PBEsol ΔSCF on r2SCAN+rVV10 geometries predicts that a Hf atom (in H2HfO2; bonded to 2 O, and to 2 O of the surface) of the adsorbed product of the step O-H* + O-Hf(OH)3* → (O)2Hf(OH)2* + H2O (earlier: HfCl4 binds at O-H and loses Cl as HCl, then H2O replaces the grafted group's Cl with OH, releasing HCl (three times)) on hydroxylated monoclinic HfO2(-111) surface (2.3 terminal OH/nm², 2.3 bridging OH/nm²) (coverage 0.76 per nm²) (remark: its lab check passed, but had no case like this; the product may have lower forms; less sure for a transition metal in a compound) has a Hf 4f7/2 binding energy shift relative to the substrate peak of 0.31 eV.

LAK gives hcp cadmium (r2SCAN structure) a resistivity–mean free path product for transport along a, constant-λ approximation of 12.5 ×10⁻¹⁶ Ω m², a ρ₀λ product along c (constant mean free path approximation) of 12.4 ×10⁻¹⁶ Ω m² and a ρλ (constant λ, from direction-averaged σ) of 12.5 ×10⁻¹⁶ Ω m².

LDA on r2SCAN+rVV10 geometries predicts that I41/amd TiO2 (anatase) as a freestanding (100) slab 8 cation layers thick (2×1 cell, with 4 × (O replaced by NH) on each face per 72 Å² cell) (remark: not checked against measurements; sensitive to the arrangement of H) has an absolute value of the vacuum-level discontinuity across the film of 0.00 eV.

transition-state theory on HSE06-D3(BJ)//r2SCAN+rVV10 gives the reaction Si2H6 → SiH2(SiH3)* + H* on amorphous Al2O3 with 7.2 OH per nm² (1.11 nm² cell, gas at 10 Pa) (remark: r2SCAN+rVV10 missed its lab check on sticking probabilities; a lower path may exist; a product has no bond to the surface, and might desorb; includes a surface proton's move; one patch of a glass that a learned potential made; the product can fall back, so it assumes a further step that takes 1 s; the saddle may be that of another motion; the slab has a lower form; with estimated vibrations) a log10 of the net rate per site in s⁻¹ at 150 °C, ignoring competing reactions of -9.4, a log10 of the net rate per site in s⁻¹ at 250 °C, ignoring competing reactions of -10.2, a log10 of the net rate per site in s⁻¹ at 350 °C, ignoring competing reactions of -10.7 and a log10 of the net rate per site in s⁻¹ at 450 °C, ignoring competing reactions of -11.1.

hybrid DFT (HSE06) predicts that the Σ33 (225)[1-10] symmetric tilt grain boundary in diamond-cubic Si (remark: from thin grains and few k-points, so it can be tenths of an eV off) has a calculated energy gap of 1.23 eV, a highest occupied level minus bulk valence band maximum of -0.07 eV and a lowest empty level relative to the bottom of the bulk conduction band of 0.03 eV.

rev-vdW-DF2 gives RuO2 (P42/mnm) (remark: not checked against measurements; open d shells are described poorly without a U) an E_form of -1.17 eV atom⁻¹. As measured, it has a formation enthalpy of -72.8 kcal/mol (298 K).

rev-vdW-DF2 predicts that SiH3SiH2SiH2 adsorbed on Si-terminated C49-TiSi2(021) (axes a < c < b) has a shortest silicon-silicon bond from adsorbate to surface of 2.31 angstrom, a d(Si_ads–Ti_surf), shortest of 2.92 angstrom, a d(H_ads–Ti_surf), shortest of 1.89 angstrom, a longest Si-H bond length in the adsorbate of 1.56 angstrom and a maximum Si-Si bond length within the adsorbate of 2.36 angstrom.

RPBE//r2SCAN+rVV10 predicts that the removal of one surface atom as Cu(g) on Br-covered Cu(111) at a coverage of 18.2 Br atoms/nm², starting from the clean surface (0.66 nm² cell) (remark: not checked against measurements; a rebuilt layer, which a real surface needn't reach; an upper bound) has a lowest-energy removal cost among the sites examined, any ligands taken off the surface of 3.06 eV.

r2SCAN-D4//ωB97X-D3(BJ) predicts that the gas-phase dissociative electron attachment e⁻ + ZrCl2(NMe2)2 → ZrCl(NMe2)2⁻ + Cl (remark: not checked against measurements) has a thermochemical reaction threshold ΔE(0 K) of 4.94 eV.

RPBE ΔSCF on r2SCAN+rVV10 geometries predicts that a C atom (in C4H10Ga; bonded to 3 H and C; C-C 1.52 Å) of reacted GaEt3 (split into C4H10Ga (on Mo) and C2H5 (on Mo)) on clean Mo(110) (coverage 0.89 per nm²) (remark: its lab check passed, but had no case like this; other products may be lower) has a C 1s binding energy (referenced to the Fermi level, calibrated to one measured line) of 284.67 eV.

HSE06 (relaxed in HSE06) predicts that an interstitial O2 molecule in amorphous In-Ga-Zn oxide (In:Ga:Zn = 2:3:1) (remark: a learned potential made the glass; not checked against measurements, and a related check on crystals missed) has a standard deviation σ of the (0/-2) transition energy level over sites adjoining voids of 0.16 eV, a standard deviation σ of the (0/-1) transition energy level over sites adjoining voids of 0.23 eV and a standard deviation σ of the (-1/-2) transition energy level over sites adjoining voids of 0.25 eV.

r2SCAN+rVV10//rev-vdW-DF2 gives the elementary step CHNH2* + * → NH2* + CH* on Si-terminated NiSi2(111) (remark: the same calculation in rev-vdW-DF2 missed its lab check) a barrier height from the adsorbed reactant to the transition state of 1.19 eV.

DFT (r2SCAN) predicts that vacancy-assisted diffusion of substitutional Nb on Ir sites in fcc iridium (Fm-3m) (path: the lowest for long-range travel) has a diffusion barrier of 2.62 eV.

r2SCAN+rVV10 with HSE06 band edges predicts that Sn incorporated on the Ge sublattice in α-germanium selenide (Pnma) has an only stable charge state of 0.00 e.

scalar-relativistic Hartree-Fock predicts that an isolated pair of neutral Co and Ge atoms (lowest electronic state found, relative to the separate atoms) (remark: not checked against measurements) has an interatomic potential at 2 Å of 0.773 eV.

PBE0-D3(BJ)/SMD//B3LYP-D4 predicts that Si–O bond cleavage in Si(OH)3-OZr(OH)3 (zirconium silicate cluster model) by HF2⁻ in aqueous solution (3 further explicit waters, etchant at 1 mol/L, associative path) (remark: this method missed its lab check; the change with temperature is unreliable; the metal has fewer neighbors than in many solids, so may react far more easily than its film; the metal may hold too few waters; forms with a further bridge, which can be much lower, were left out) has a log10(k_Eyring/s⁻¹) per bond at 80 °C with 1 mol/L etchant of 4.9.

DFT (r2SCAN) predicts that Ge on Si's site next to a vacancy of N in beta-Si3N4 (P63/m) (charge -3, on the N site with 3 Si at 1.73 to 1.74 Å) (remark: such values missed their lab check) has a mean initial-state N 1s binding energy shift of 2 atoms at 2.2 Å from the defect centre, relative to the pristine crystal of -2.83 eV, an initial-state N 1s BE shift vs. pristine bulk (one atom, 2.5 Å from defect center) of -3.50 eV, an initial-state N 1s BE shift vs. pristine bulk (one atom, 3.2 Å from defect center) of -1.76 eV, a mean initial-state N 1s binding energy shift of 2 atoms at 3.3 Å from the defect centre, relative to the pristine crystal of -1.41 eV, an initial-state N 1s BE shift vs. pristine bulk (one atom, 3.5 Å from defect center) of -1.39 eV and a mean initial-state N 1s binding energy shift of 2 atoms at 3.6 Å from the defect centre, relative to the pristine crystal of -1.30 eV.

r2SCAN+rVV10 gives wurtzite AlN with Mg on 25% of the cation sites and Mo on 8.33% of the cation sites (stress-free, one quasi-random Al32Mg12Mo4N48 cell, uniform polarization reversal through the layered hexagonal structure) (remark: an electronic state is unsure) a V‡ per cation site of 21.22 Å3 and a transition-state c/a ratio of 1.310.

DFT (r2SCAN) predicts that an In atom (bonded to 5 O and 1 H; to 6 O without the defect; 1.99 Å from the defect) at interstitial H (charge -1; as H on metal; nearest metals In at 1.9 Å, In at 2.0 Å, Zn at 2.8 Å, In at 2.9 Å and Ga at 3.2 Å) in amorphous In-Ga-Zn-O (In:Ga:Zn = 1:4:1) (remark: such values missed their lab check, which had only other elements; a learned potential made the glass; usually not the lowest form at this charge) has a quadrupole coupling constant C_Q of ¹¹⁵In of 177 MHz and an electric-field-gradient (EFG) asymmetry η of 0.47.

HSE06 on r2SCAN geometries predicts that an In atom (bonded to 5 O; to 6 O without the defect; 3.64 Å from the defect) at interstitial H (charge +1; as a hydroxyl; nearest metals Zn at 2.3 Å, In at 2.5 Å, In at 2.6 Å, Ga at 2.8 Å and Zn at 3.0 Å) in amorphous InGaZnO4 (remark: such values missed their lab check, which had only other elements; a learned potential made the glass) has a quadrupole coupling constant C_Q of ¹¹⁵In of 300 MHz.

DFT (PBEsol) predicts that the band of the O-H stretch of OH bonded to two Zr (the lower in wavenumber of 2 such; one mode per cell) at the reacting site after the step O-H* + HfCl4 → O-HfCl3* + HCl on hydroxylated monoclinic ZrO2(-111) slab carrying 4.5 bridging OH groups per square nanometer (1.3 nm² cell) (remark: not checked against measurements; the product may have lower forms) has an IR intensity per cell from the dynamic dipole normal to the surface of 19 km/mol.

PBE0-D3(BJ)//ωB97X-D3(BJ) predicts that the gas-phase dissociation InMe2(NCO) → InMe(NCO) + CH3 (remark: not checked against measurements) has a BDE at 0 K of 2.57 eV.

r2SCAN+rVV10 gives GaN in the wurtzite structure with 4.17% of its cations and 4.17% of its nitrogen atoms removed to form compensating vacancies (stress-free, Ga46N46 cell, single domain) a C11 of 312 GPa, a C12 of 118 GPa, a C13 of 84 GPa, a C33 of 330 GPa and a C44 of 77 GPa.

r2SCAN+rVV10//rev-vdW-DF2 gives CH3CH(CH3)CHC(CH3)CH3* on Ru(0001) (remark: the same calculation in rev-vdW-DF2 missed its lab check on binding energies) a harmonic ΔG_ads at 200 °C, 10 Pa of -0.35 eV, a harmonic ΔG_ads at 300 °C, 10 Pa of -0.04 eV and a harmonic ΔG_ads at 400 °C, 10 Pa of 0.26 eV.

ωB97M-V//ωB97X-D3(BJ) predicts that gaseous ZnEtBr (name: bromo(ethyl)zinc) has an ionization energy without geometry relaxation of 9.99 eV.

r2SCAN+rVV10 predicts that an antiparallel bilayer of WS2 in AbA BaB stacking (sites lettered from the bottom, anions in capitals) (remark: not checked against measurements) has a VBM at Γ relative to the vacuum level above of -5.537 eV, a layer-resolved VBM weight (layer 1, numbered bottom to top) of 50 %, a layer-resolved VBM weight (layer 2, numbered bottom to top) of 50 %, a conduction band edge at K with respect to the vacuum level above the slab of -3.987 eV, a CBM weight on layer 1 from the bottom of 50 % and a CBM weight on layer 2 from the bottom of 50 %.

ωB97M-V/SMD//B3LYP-D4 predicts that the second TS of NH3-promoted hydrolytic Si–O bond scission in aqueous Si(OH)F2-OSiH3 (a molecular model of SiO2) (3 further explicit waters, etchant at 1 mol/L, associative path; at this point: Si-O breaks) has a Wiberg bond index (WBI) for the Si-O bond to the departing group of 0.14, an IAO-derived charge of the silicon center of 2.01 e and an IAO charge on the leaving O of -1.03 e.

DFT (r2SCAN) gives Ga_i migration in ordered Hf0.5Zr0.5O2 (Pc) (an ordered alloy, path: the lowest for long-range travel along one line, charge +3) (remark: a rival form or path lies close; not checked against measurements) a lowest principal component of the activation elastic dipole tensor, transition state minus the orientation average of the ground state (positive if the crystal expands) of -14.0 eV, an intermediate principal component of the activation elastic dipole, saddle point minus orientation-averaged ground state (positive if it expands the crystal) of -3.8 eV and a highest principal value of the activation elastic dipole tensor (saddle point minus orientation-averaged ground state, positive for expansion) of 7.7 eV.

scalar-relativistic ωB97M-V gives an isolated pair of neutral K and As atoms (lowest electronic state found, head-on collision, by centre-of-mass energy) (remark: not checked against measurements) a classical turning point at 1 eV of 2.187 angstrom, a classical turning point at 3 eV of 1.931 angstrom, a classical turning point at 10 eV of 1.603 angstrom, a classical turning point at 30 eV of 1.322 angstrom, a classical turning point at 100 eV of 1.030 angstrom and a classical turning point at 300 eV of 0.761 angstrom.

r2SCAN+rVV10 gives a short-circuited Al(111)/wurtzite Al0.67Sc0.33N(0001)/Al(111) capacitor (8 cation planes thick, ordered alloy with zigzag chains of the rarer cation, fcc Al strained to fit the film, abrupt single-domain model, with 1 N added for each outermost cation at its top interface) (remark: not checked against measurements; an electrode reconstructed; a band edge is near the Fermi level in r2SCAN+rVV10, so carriers may spill into the film; such voltages were far off in lab checks, mostly with the wrong sign) a built-in bias from the top-minus-bottom electron barrier difference at zero electric displacement of -0.09 V.

LAK on r2SCAN geometries predicts that an O atom (neighbours Ga at 2.07 Å (which has 5 O), In at 2.19 Å (5 O), In at 2.24 Å (6 O), In at 2.57 Å (6 O); 1.59 Å from the defect) at an O vacancy (charge +1; the missing O was bonded to 1 In and 2 Ga; nearest metals Ga at 1.7 Å, In at 1.9 Å, Ga at 2.3 Å, In at 2.7 Å and Ga at 3.5 Å) in amorphous ternary oxide containing indium and gallium in a mole ratio of 1 to 2 (remark: not checked against measurements; a learned potential made the glass; this form is never the stable one in HSE06) has a Fermi contact coupling A_iso of ¹⁷O of -109 MHz, a smallest-magnitude principal value of the ¹⁷O hyperfine tensor of -96.0 MHz, a principal ¹⁷O hyperfine coupling constant of intermediate magnitude of -97.0 MHz and a principal ¹⁷O hyperfine coupling constant of largest magnitude of -133 MHz.

r2SCAN-D4//ωB97X-D3(BJ) gives the electron-induced loss of a singly charged hydrogen cation from gas-phase CH2ClI leaving neutral CHClI and 2 free electrons a thermochemical reaction threshold ΔE(0 K) of 17.44 eV.